formula; space group; system; method; remark; result
NbO2I; Pnma; -; r2SCAN + SOC; The undoped crystal's own electrons and holes change the coefficient by 10 μV/K or more up to 10¹⁸ per cm³ at 900 K, and the second set's often at heavier doping and lower temperature too. Those values hang on the gap, and on giving electrons and holes the same relaxation time. r2SCAN usually makes a gap too narrow. HSE06 gives these bands a gap of 1.67 eV; "undoped Seebeck coefficient (a, 900 K) 415 μV/K; undoped Seebeck coefficient (c, 600 K) -2 μV/K; undoped Seebeck coefficient (c, 900 K) 2 μV/K"
LaHf2Co9; R-3m; -; r2SCAN + SOC; -; "orbital moments (spins along c, La) -0.019 μB; orbital moments (spins along c, Hf) -0.045 μB; orbital moments (spins along a, La) -0.019 μB; orbital moments (spins along a, Hf) -0.041 μB"
Fe2Sb; P4/nmm; -; r2SCAN + SOC; -; "magnetic anisotropy constant -1.93 MJ/m³; magnetic anisotropy energy -0.29 meV per magnetic atom"
Na2PdP2O7; C2/c; antisite palladium on the sodium sublattice (Pd_Na), in the growth limit that most favours this defect; r2SCAN with HSE06 band edges; further charges may be stable; "formation energy with Fermi level at valence band top (charge +1) -0.61 eV; formation energy with Fermi level at valence band top (charge -1) 4.01 eV"
Cu2IBr3; Pm; -; r2SCAN+rVV10 shifted to the HSE06 gap; -; direct absorption at 589 nm 49 per μm
Al0.4375Ga0.5625N/In0.1875Al0.8125N heterostructure grown on GaN(0001); -; -; HSE06 + SOC; the electron barrier from the first layer into the second missed its lab check; computed second layer's gap 3.908 eV
CaMgAuIn; C2/m; -; r2SCAN; -; "field gradient Vzz (Au) 13.8 ×10²¹ V/m²; field gradient's asymmetry (Au) 0.15; quadrupole coupling size (Au) 183 MHz; highest NQR line (Au) 91.7 MHz"
Li4TaNb3O12; R3; vacant oxygen site (Va_O), 9b site (0.01, 0.38, 0.47); r2SCAN with HSE06 band edges; further charges may be stable; "transition level below conduction band (+2/+1) 0.79 eV; transition level below conduction band (+1/0) 0.54 eV"